chromium disulfide (space group Fd-3m), FM state
functional: DFT (r2SCAN)
density of states N(E) averaged over approximately EF ± 0.4 eV: 0.525 states/eV per atom
spin polarisation in the vicinity of the Fermi level: 69.73 %
maximum site-projected spin moment: 2.499 Bohr magnetons

tin (space group I4/mmm)
functional: DFT-PBEsol
remark: without LO-TO splitting
highest Γ-point phonon frequency: 197 cm^-1
observed: Sn (β-Sn, I41/amd): highest zone-centre phonon = 132.5 cm⁻¹ (Γ5 mode, neutron scattering)

AlGaSe8V2 (space group C2)
functional: PBE0+D3(BJ)-ATM
computed band gap Eg: 1.59 eV

FeB-type titanium monosilicide
functional: DFT (r2SCAN)
density of states N(E) averaged over approximately EF ± 0.2 eV: 0.271 states/eV per atom